PBEsol run on RuNiCuAl2 (I4mm), (100) surface, 7.4 Å film finished: calculated E_gap = 0.00 eV
sX-LDA run on monoclinic BaI2O6 (C2/c, monoclinic) finished: calculated E_gap = 4.83 eV